Calculated properties

Br4Cl4CsFr3 in Amm2 / SOGGA / formation energy -1.4 eV per atom